Calculated properties

Q: What does r2SCAN+SOC give for C₆H₁₀GdN₃O₁₁P₂ (C2/c)?
A: The magnetocrystalline anisotropy constant is 0.030 MJ/m³ and the magnetic anisotropy energy (MAE) is 0.065 meV per magnetic atom.

Task: estimate the r2SCAN+SOC result for Hf₃Mn₂Zn (P4/mmm).
Answer: magnetocrystalline anisotropy constant -11.2 MJ/m³ and magnetic anisotropy energy (MAE) -3.7 meV per magnetic atom

Task: estimate the r2SCAN+SOC result for Au₂FeNi (P4mm).
Answer: magnetocrystalline anisotropy constant -0.79 MJ/m³ and magnetic anisotropy energy (MAE) -0.14 meV per magnetic atom

Q: What does r2SCAN+SOC give for CrHf₂Ir (P4/mmm)?
A: The magnetocrystalline anisotropy constant is 0.73 MJ/m³ and the magnetic anisotropy energy (MAE) is 0.31 meV per magnetic atom.

Q: What does r2SCAN+SOC give for B₄CrLa (Pbam)?
A: The magnetocrystalline anisotropy constant is 0.013 MJ/m³ and the magnetic anisotropy energy (MAE) is 0.0055 meV per magnetic atom.

Q: What does r2SCAN+SOC give for Fe₆GeZn (P6̄m2)?
A: The magnetocrystalline anisotropy constant is -1.04 MJ/m³ and the magnetic anisotropy energy (MAE) is -0.11 meV per magnetic atom.

Q: What does r2SCAN+SOC give for Fe₂Pd₂Pt₅ (C2/m)?
A: The magnetocrystalline anisotropy constant is 0.57 MJ/m³, the magnetic anisotropy energy (MAE) is 0.24 meV per magnetic atom, the magnetic anisotropy field HK is 1.8 T, the hardness parameter κ is 1.06 and the BH_max limit is 126 kJ/m³.

Task: estimate the r2SCAN+SOC result for CFe₂InMn (C2/m).
Answer: magnetocrystalline anisotropy constant 0.27 MJ/m³ and magnetic anisotropy energy (MAE) 0.035 meV per magnetic atom

Task: estimate the r2SCAN+SOC result for FeMgSc₂ (P4/mmm).
Answer: magnetocrystalline anisotropy constant 0.032 MJ/m³ and magnetic anisotropy energy (MAE) 0.016 meV per magnetic atom

Q: What does r2SCAN+SOC give for F₆K₂Mo (P3̄m1)?
A: The magnetocrystalline anisotropy constant is -3.76 MJ/m³ and the magnetic anisotropy energy (MAE) is -3.2 meV per magnetic atom.

Q: What does r2SCAN+SOC give for Fe₈HfY₃ (R3m)?
A: The magnetocrystalline anisotropy constant is 0.22 MJ/m³, the magnetic anisotropy energy (MAE) is 0.034 meV per magnetic atom, the magnetic anisotropy field HK is 0.66 T and the hardness parameter κ is 0.62.

Task: estimate the r2SCAN+SOC result for MnC4N6 (Pnnm).
Answer: magnetocrystalline anisotropy constant 0.0097 MJ/m³ and magnetic anisotropy energy (MAE) 0.010 meV per magnetic atom

Task: estimate the r2SCAN+SOC result for Fe8Ge (I4/mmm).
Answer: magnetocrystalline anisotropy constant -1.11 MJ/m³ and magnetic anisotropy energy (MAE) -0.094 meV per magnetic atom

Q: What does r2SCAN+SOC give for AlMnV (P3m1)?
A: The magnetocrystalline anisotropy constant is -0.19 MJ/m³ and the magnetic anisotropy energy (MAE) is -0.024 meV per magnetic atom.

Task: estimate the r2SCAN+SOC result for AuFeSn₂ (P3̄m1).
Answer: magnetocrystalline anisotropy constant 0.14 MJ/m³ and magnetic anisotropy energy (MAE) 0.071 meV per magnetic atom

Q: What does r2SCAN+SOC give for Hf6FeGa2 (P-62m)?
A: The magnetocrystalline anisotropy constant is 0.17 MJ/m³ and the magnetic anisotropy energy (MAE) is 0.18 meV per magnetic atom.